## germanium, interstitial fluorine adjacent to aluminum on a lattice site, experimental lattice constant, charge state 0, C1 symmetry (close to Cs)
r²SCAN results
remark: the cell may be too small
bond length Al-F (at the defect, 64-site cell, one k-point): 1.749 Å
net spin moment: 0 μB

## F-covered AlN(0001) (3 F per 4 topmost Al), surface Al atom (bonded to F and 3 N; 1.7 Å below the adsorbate-free surface's top heavy atom; one of 3 alike) beside intact adsorbed SiMe3(NMe2), areal coverage of 1.00 per square nanometer
r²SCAN+rVV10 results
remark: the slab has an unscreened polarization field; a bond of the surface opens
bond length Al-F: 1.66 Å
shortest bond length Al-N: 1.89 Å
longest bond length Al-N: 1.93 Å